Simulation summary

With r²SCAN, we obtain for BiNaO2 in No. 15 an energy of the cheapest swap of two unlike atoms of 0.83 eV.

Calculations on the (111) surface of Sr3N2 (strontium nitride) in No. 206 with r²SCAN yield an ionization energy of 2.0 eV.

Calculations on BaGe2P2 in No. 105 with r²SCAN yield a binding energy of a hydrogen-like donor of 14.5 meV, an orbital radius of a hydrogen-like donor of 27.0 Å and a static permittivity that screens a point charge of 18.4.

Calculations on GaTaO4 (gallium tantalate) in No. 12 with r²SCAN yield a density of 7.01 g/cm³, an energy above competing phases of 11 meV/atom and a cohesive energy of 6.37 eV/atom.

With r2SCAN+rVV10, we obtain for ReTiW in No. 63 (remark: 58% if the elements aren't told apart) a share of the equilibrium shape on its main form of face of 37 %.

With r²SCAN, we obtain for a (011)-oriented FeGe2Mn3 surface in No. 72 a work function of 4.5 eV.

With r²SCAN, we obtain for BaGe3Pt in No. 107 a formation energy of -0.7 eV/atom.

With r²SCAN, we obtain for Ga4GeSb2Se in No. 82 a shear modulus of 35 GPa and a Young's modulus of 87 GPa.

Calculations on interstitial palladium (Pd_i) in Cl8Cs2Sr3 in No. 12 with r2SCAN+rVV10 (remark: for that concentration alone, with the framework broken) yield a binding energy of one added Pd atom of -1.96 eV.

With r2SCAN+rVV10, we obtain for Ge3Mg2O8 in No. 186 a net magnetic moment of 0.0 μB/atom.

With an optimally tuned hybrid with spin-orbit coupling, we obtain for ZnAl2GeN4 in Pmn21 a computed band gap of 5.0 eV.

Calculations on CuGe23N24V72 in No. 42 with r²SCAN (remark: the magnetic order is undecided) yield a net magnetic moment of 0.0 μB/atom.

Calculations on Sc3In2Te6 in C2/m with r2SCAN+rVV10 yield a bulk modulus of 36 GPa.

Calculations on a (110)-oriented Cu3LaNi4O12 surface in No. 204 with r²SCAN yield a surface energy of 1.3 J/m2.

Calculations on a (001)-oriented CaFeO2 surface in No. 113 with r2SCAN+U+rVV10 yield a surface energy of 1.3 J/m2.

With r²SCAN, we obtain for La2NiZn in P21/m a volume of 25 Å³/atom.

Calculations on a (10-10)-oriented TiP-type zirconium monoarsenide surface in No. 194 with r²SCAN yield a surface energy of 1.2 J/m2.

Calculations on Bi4Pr5Te in No. 87 with r²SCAN yield a formation energy of -1.3 eV/atom.

Calculations on B4Co4LuZr in No. 123 with r²SCAN yield a density of 8.51 g/cm³, an energy above competing phases of 22 meV/atom, a cohesive energy of 5.94 eV/atom and a states at Fermi level of 0.46 per eV per atom.

Calculations on K2O4SiZn in No. 29 with a calculation of effective masses (r2SCAN on HSE06's structure, without spin-orbit coupling) yield a density-of-states mass of the electrons of 0.45 mₑ, a density-of-states mass of the holes of 18.50 mₑ, a mean hole mass of 22.23 mₑ, an electrons' least distance to the next band, among the states near their edge of 0.60 eV, an electron mass in the lightest direction of 0.45 mₑ and an electron mass in the heaviest direction of 0.46 mₑ.

With r2SCAN+rVV10, we obtain for BrCdHS in No. 31 a formation energy of -0.7 eV/atom.

Calculations on AlCo8F4O16P3 in No. 1 with r2SCAN+U yield a largest atomic moment of 2.94 μB, a magnetisation of 0.00 T and a lead of parallel spins over the best other order of -23 meV per magnetic atom.

Calculations on a (111)-oriented Au2HgSSe3Sn surface in No. 8 with r2SCAN+rVV10 (remark: may be polar) yield a surface energy of 0.3 J/m2.

With r²SCAN, we obtain for C4NTi4W in No. 166 a volume of 10 Å³/atom.